Within DD-RSH-CAM, substitutional Pd on the Bi site in rhombohedral bismuth telluride is found to have a r_min(Pd–Te), charge state q = -2 of 2.79 Å, a displacement of Pd from the lattice site in charge state -2 of 0.17 Å, a r_min(Pd–Te), charge state q = -3 of 2.65 Å and a displacement of Pd from the lattice site in charge state -3 of 1.65 Å.